At the DFT-PBEsol level, an isolated [100] wire in vacuum, 0.73 nm in diameter, of cobalt metal (Co) [Fm$\bar{3}$m, cubic] (14 atoms per period) shows a mean bond-length relaxation (d$_{relaxed}$ − d$_{ideal}$)/d$_{ideal}$ from the ideal cut of -2.5 % and a maximum internuclear distance across the wire of 6.0 Å.